- Mg4HfSiO8 (space group F-43m): PBEsol lowest optical phonon at the zone centre (negative if imaginary) 148.0 cm⁻¹, mean electronic relative permittivity 3.399, mean lattice thermal conductivity at 300 K 7.389 W/(m K), mean lattice thermal conductivity at 300 K with a single isotope of each element 7.444 W/(m K), long-wavelength refractive index (mean over directions) 1.844, birefringence (extraordinary less ordinary index) 0.000
- HfZrSe2Te2 (space group P2/m, no. 10), on the lattice of ZrTiSe2Te2: rev-vdW-DF2 lowest optical phonon at the zone centre (negative if imaginary) 53.56 cm⁻¹